the reaction MoOI* → MoO* + I* on Mo(110); RPBE//rev-vdW-DF2; activation barrier from the adsorbed reactant 0.29 eV
Ru(C2H4)Cl3(ads) → RuCl3(ads) + C2H4(ads) on Ru(0001); rev-vdW-DF2 (remark: this method missed its lab check; further bonds break past the saddle); activation barrier from the adsorbed reactant 0.55 eV
the reaction CH3NH* → CH3* + NH* on Rh(111); optB88-vdW//rev-vdW-DF2 (remark: the same calculation in rev-vdW-DF2 missed its lab check); activation barrier from the adsorbed reactant 1.48 eV